DFT results

We ran r2SCAN meta-GGA on Cd3Ir3Th2La in Amm2, #38 and found that its ΔHf is -0.65 eV/atom. When chalcopyrite AlAgSe2 is calculated with r2SCAN meta-GGA (remark: doubtful: it includes the strain energy of another functional's geometry), the ΔHf is -0.74 eV/atom.